First-principles data

When SiCl4 on amorphous SiO2 with fluorine at 4.1 per nm² (adsorbed without dissociation, 0.69/nm²) is calculated with r2SCAN+rVV10 (remark: not checked against measurements; one small patch, and a learned potential made the glass; the surface is metastable, as it has a lower form), the adsorption energy (negative if bound) is -0.50 eV.
We ran DFT (r2SCAN) on Al substituting for Sc at the coincidence interface of Al3Sc(111) with Si-terminated 3C-SiC(111) (antisite at the most stable site, one per 1.16 nm², 4:13 coincidence cell, 13.9° rotation, SiC strained by 4.1% and 4.1%) (remark: an idealized interface, with no sites tried inside the SiC) and found that its shortest Al-Si distance from the antisite atom is 2.50 Å, its shortest Al-Al distance from the antisite atom is 2.78 Å, its Bader charge of the Al antisite atom is 0.78 e and its Voronoi volume of the Al antisite atom is 16.8 Å³.
We ran DFT (r2SCAN) on Ni_i diffusion in C (Fd-3m) (path: the lowest for long-range travel, charge 0) (remark: this method missed its lab check) and found that its migration barrier at a hydrostatic volume change of -1.5% is 0.352 eV, its migration barrier at a hydrostatic volume change of +1.5% is 0.481 eV, its migration barrier at -2% biaxial strain in the (001) plane in the most favourable orientation is 0.252 eV, its migration barrier at +2% biaxial strain in the (001) plane in the most favourable orientation is 0.556 eV, its migration barrier at -1% strain under uniaxial stress along [110] in the most favourable orientation is 0.318 eV and its migration barrier at +1% strain under uniaxial stress along [110] in the most favourable orientation is 0.381 eV.
When an O atom (bonded to 4 In; 3.29 Å from the defect) at an O vacancy (charge 0; the missing O was bonded to 4 In; nearest metals In at 1.9 Å, In at 2.1 Å, In at 2.3 Å, In at 2.3 Å and In at 3.4 Å) in amorphous InGaZnO_x (In/Ga/Zn molar ratio 10/1/1) is calculated with DFT (r2SCAN) (remark: such values missed their lab check; a learned potential made the glass), the quadrupole coupling C_Q of ¹⁷O is -1.59 MHz and the field-gradient asymmetry η is 0.86.
We ran RPBE on a single Ir adatom on Ta(100) (remark: the same calculation in r2SCAN+rVV10 missed its lab check on metal adatoms) and found that its adsorption energy from the free atom (negative if bound) is -8.188 eV.
When Pb_Cu at the (111) CTB in Cu (Fm-3m) is calculated with DFT (r2SCAN) (remark: this method missed its lab check), the change in the fault energy per 1% of sites (estimated for a dilute random solution) is -3.5 mJ/m².
When the reaction WOCl4(AsH3)(g) + e⁻ → WCl4(AsH3)⁺(g) + O(g) + 2e⁻ is calculated with r2SCAN-D4//ωB97X-D3(BJ) (remark: not checked against measurements), the thermochemical threshold energy at 0 K is 13.64 eV.
We ran DFT (r2SCAN) on an O atom (neighbours Ga at 1.85 Å (which has 5 O), Zn at 1.97 Å (5 O), Zn at 1.98 Å (5 O); 2.31 Å from the defect) with the most spin in its sphere at interstitial H (charge 0; as H on metal; nearest metals Zn at 1.8 Å, Zn at 1.8 Å, Zn at 2.8 Å, Ga at 3.1 Å and Ga at 3.1 Å) in low-density amorphous InGaZnO4 (5.53 g/cm³) (remark: a learned potential made the glass; the structure isn't a minimum in HSE06; this form is never the stable one in HSE06) and found that its isotropic ¹⁷O hyperfine coupling is -41.0 MHz, its principal ¹⁷O hyperfine value (smallest in size) is -3.0 MHz, its principal ¹⁷O hyperfine value (middle in size) is -3.0 MHz and its principal ¹⁷O hyperfine value (largest in size) is -116 MHz.
When zirconium substituting for boron in cubic BAs (F-43m) (charge state +1, off-center Zr, free-carrier scattering neglected, defect concentration 1×10²⁰ cm⁻³, 300 K, RTA) is calculated with r2SCAN + T-matrix and Boltzmann transport (remark: this method missed its lab check on dopants that give free carriers), the phonon frequency (below which 50% of the heat is carried) is 1.7 THz and the phonon mean free path (below which 50% of the heat is carried) is 960 nm.
When a N adatom on Ag(111) is calculated with transition-state theory on PBEsol with r2SCAN+rVV10's prefactor (remark: the same calculation in r2SCAN+rVV10 missed its lab check on barriers), the rate per path of hopping in the easiest direction (25 °C) is 1.6e+07 s⁻¹, the rate per path of hopping in the easiest direction (100 °C) is 2.3e+08 s⁻¹, the rate per path of hopping in the easiest direction (250 °C) is 4.8e+09 s⁻¹ and the rate per path of hopping in the easiest direction (400 °C) is 2.6e+10 s⁻¹.
When Si-terminated fluorite NiSi2(111) with 8.0 F atoms per nm², deposited at random and annealed (mean of 2 samples, cut with its top layer 0.78 Å above the next (Ni) layer, 151 Å² surface cell) is calculated with DFT (r2SCAN), the mean Ni-F bond length between added atoms and the substrate is 2.20 Å and the mean Si-F bond length between added atoms and the substrate is 1.60 Å.
When the gas-phase dissociative electron attachment e⁻ + ZnEt(OSiH3) → ZnEt + SiH3O⁻ is calculated with CCSD(T)//ωB97X-D3(BJ) (remark: not checked against measurements), the thermochemical threshold energy at 0 K is 1.57 eV.
We ran r2SCAN+rVV10 on anatase TiO2:Sc,F (1 Sc replacing Ti, 1 F replacing O, 16-formula-unit cell) (most stable configuration found, fully relaxed cell, orthorhombic Pmm2) (remark: not checked against measurements) and found that its shortest lattice constant is 3.789 Å, its middle lattice constant is 3.789 Å, its longest lattice constant is 9.596 Å, its volume per formula unit is 34.44 Å³ and its largest displacement from an ideal site is 0.27 Å.
We ran ωB97M-V without VV10//ωB97X-D3(BJ) on gaseous WOF4 (name: tetrafluorooxotungsten) and found that its dipole moment is 0.37 D.
We ran r2SCAN with semicore states on an In atom (bonded to 7 O at 2.19 to 2.37 Å) in amorphous ternary oxide containing indium and gallium in a mole ratio of 1 to 1 (non-defective cell, melt-quench realization 4) (remark: such values missed their lab check, which had only other elements; a learned potential made the glass) and found that its quadrupole coupling C_Q of ¹¹⁵In is 115 MHz.
We ran ωB97M-V without VV10//ωB97X-D3(BJ) on gaseous OsOCl2 (name: dichlorooxoosmium) and found that its dipole moment is 0.17 D.
When an In atom (neighbours O at 2.10, 2.12, 2.16, 2.19 and 2.35 Å; nearest metal Ga at 2.87 Å; 3.74 Å from the defect) at an O vacancy (charge +2; the missing O was bonded to 2 Ga and 1 Zn; nearest metals Ga at 1.8 Å, Zn at 2.0 Å, Ga at 2.7 Å, Zn at 3.0 Å and Zn at 3.5 Å) in amorphous In-Ga-Zn oxide (In:Ga:Zn = 1:3:6) is calculated with DFT (r2SCAN) (remark: not checked against measurements; a learned potential made the glass; includes a lasting rearrangement of the glass; without the cell's charged background, about 0.2 eV higher per unit of positive charge; with the core hole its sign may differ), the initial-state In 1s binding-energy shift (relative to its element's mean in the defect-free film) is 0.64 eV and the initial-state In 1s binding-energy shift (relative to the same atom without the defect) is 0.44 eV.
When a Mo atom (bonded to 2 O and 2 Cl, and to N of the surface) of intact adsorbed MoO2Cl2 on pristine AlN (10-10) facet (areal coverage of 1.08 per square nanometer) is calculated with r2SCAN on r2SCAN+rVV10 geometries (remark: partly dissociated, with a bond stretched by over 18%; at best metastable, as a reacted form is lower; less sure, as electrons probably drifted into a level that the hole pulls down), the Bader charge of Mo (with the core hole, counting its charge) is 2.11 e and the adsorbate's gain of Bader electrons with the core hole (which overstates the charge transfer) is 0.73.
When the reaction BH3* → BH2* + H* on Mo(110) precovered with 5.3 Cl per nm² (1.12 nm² cell) is calculated with harmonic transition-state theory on optB88-vdW//rev-vdW-DF2 (remark: the same calculation in rev-vdW-DF2 missed its lab check on clean surfaces' barriers; any barrier to entering the layer is left out), the log10 of the reaction probability per collision from the gas (300 °C, if the layer doesn't block it) is 0.0.
We ran CCSD(T)-corrected RPA+rSE//r2SCAN+rVV10 on SiMe3Cl adsorbed on β-Si3N4(0001) with 6.0 F and 6.0 NH per nm² (adsorbed without dissociation, 0.67/nm²) (remark: not checked against measurements) and found that its adsorption energy (negative if bound) is -0.39 eV.
We ran PBEsol on rescaled r2SCAN geometries on cleavage through a sheet of interstitial O in the (0001) plane of Ru (P63/mmc) (3.95 O per nm² or 1 per 4 primitive cells of the plane, neutral cell, cut between atomic planes 2.13 Å apart) (remark: not checked against measurements) and found that its change in the rigid work of separation per O atom (from the pure crystal's) is -2.80 eV, its peak traction (in rigid separation, estimated at r2SCAN's peak opening) is 37.5 GPa and its relative change in the peak traction (from the pure crystal's, estimated at r2SCAN's peak opening) is -11.0 %.
We ran a collision-limit estimate on r2SCAN-D4//PBE0-D3(BJ) on the gas-phase reaction Hf(OMe)4 → Hf(OMe)3 + OMe (remark: not checked against measurements) and found that its log10 of an upper bound on the high-pressure rate constant in s⁻¹ (200 °C) is -29.6, its log10 of an upper bound on the high-pressure rate constant in s⁻¹ (300 °C) is -20.7 and its log10 of an upper bound on the high-pressure rate constant in s⁻¹ (400 °C) is -14.4.
When the etch step (*Si)2(*SiF)SiF + HF(g) → (*Si)(*SiF)SiF2 + *SiH (HF breaking the Si-Si back bond) on Si(100)-(2×1):F with one F on each dimer atom (1.18 nm² slab cell) is calculated with ωB97M-V//r2SCAN+rVV10 (remark: r2SCAN+rVV10 missed its lab check on barriers), the activation barrier (from the adsorbed state) is 1.73 eV, the transition-state energy (relative to the separated reactants) is 1.32 eV and the reverse barrier is 2.15 eV.
When O vacancy near the amorphous ZrO2/amorphous Al2O3 interface (0.1 Å into the amorphous Al2O3 from interface 1, total charge +2, reaction: H in the O vacancy + H on a nearby anion → the vacancy + H2) is calculated with hybrid DFT (HSE06) (remark: one path at one site in one model; not checked against measurements), the forward barrier is 1.24 eV, the reverse barrier is 0.34 eV and the reaction energy (final less initial state) is 0.90 eV.
We ran DFT (r2SCAN) on a defect pair of interstitial hydrogen and interstitial nitrogen in 4H-SiC (P63mc) (4H polytype, charge +1, Cs symmetry, local vibrational mode: the 5th highest of 5, in a phonon gap) (remark: its lab check passed, but had no case like this) and found that its isotope shift of the harmonic wavenumber (¹⁵N in place of ¹⁴N at the defect's N) is -1.9 cm-1 and its isotope shift of the harmonic wavenumber (¹³C in place of ¹²C at a C 1.09 Å from the defect's H) is -8.0 cm-1.
When Y in place of Al paired with O in place of N at the 180° domain wall on (11-20) in wurtzite AlN (the armchair inversion boundary, charge +1, defect at (0.333, 0.667, 0) and (-0.333, 0.333, 0) of the non-polar parent's cell, one defect per 107 Å² of wall, wall moving held flat) is calculated with HSE06 on r2SCAN+rVV10 geometries (remark: not checked against measurements), the barrier for the same area of wall without the defect is 2.017 eV.
When free-standing h-BN monolayer with one B vacancy, the 3 atoms bordering it swapped for O, plus one Ca adatom (adsorption minimum, periodically repeated 71-atom sheet) is calculated with HSE06+rVV10 on r2SCAN+rVV10 geometries, the highest filled level relative to the vacuum (on the atom's side) is -3.14 eV and the lowest empty level relative to the vacuum (on the atom's side) is -1.88 eV.
When the gas-phase dissociative electron attachment e⁻ + Ir(CO)(PMe3) → Ir(CO)⁻ + PMe3 is calculated with PBE0-D3(BJ)//ωB97X-D3(BJ) (remark: not checked against measurements; includes a large, rough spin-orbit shift), the thermochemical threshold energy at 0 K is 1.24 eV.
When an O atom (bonded to 2 Si at 1.60 Å with an angle of 166°; 1.3 Å into the amorphous SiO2 from the interface) in a stack of amorphous SiO2 on amorphous InGaZnO4 (model 2) is calculated with PBEsol ΔSCF on HSE06 geometries (remark: atoms' shifts narrowly missed their lab check; one small model of the interface; includes this model's interface dipole), the core-level O 1s binding-energy shift (relative to the mean line inside the amorphous InGaZnO4) is 1.78 eV, the initial-state part of the O 1s shift (relative to the mean line inside the amorphous InGaZnO4) is 0.07 eV and the final-state (screening) part of the O 1s shift (relative to the mean line inside the amorphous InGaZnO4) is 1.71 eV.
We ran ωB97M-V//ωB97X-D3(BJ) on electron ionization of gaseous In(CF3)3 with neutral loss of In(CF3)2 to leave CF3⁺ and 2 free electrons (remark: not checked against measurements) and found that its thermochemical threshold energy at 0 K is 11.45 eV.
We ran optB86b-vdW on r2SCAN geometries on cobalt diffusion by exchange with a vacancy in AlNi (Pm-3m) (replacing nickel, with a nickel-site vacancy as its partner) (remark: not checked against measurements; an upper bound; activation energies built on it missed their lab check) and found that its migration barrier (in all three dimensions) is 2.96 eV and its top of the highest hop in which the guest moves (above the lowest guest-vacancy pair) is 2.98 eV.
We ran hybrid DFT (HSE06) on interstitial hydrogen near the interface between amorphous Al2O3 and the underlying amorphous InGaZnO4 (2.1 Å from interface 1 in a-InGaZnO4, bonded to 1 O for q = +1 and to 1 Zn for q = -1) (remark: one site in one model; one charge is only metastable; this method missed its lab check) and found that its transition level above valence band of amorphous Al2O3 (+1/-1) is 3.50 eV and its transition level below conduction band of amorphous Al2O3 (+1/-1) is 1.94 eV.